Cd₃ZnS₃Se (Cm); HSE06; ΔH_f -0.8 eV atom⁻¹
LuCo₂Ge₂ (I4/mmm); PET-OMat-S (machine-learned potential); ΔH_f -0.6 eV atom⁻¹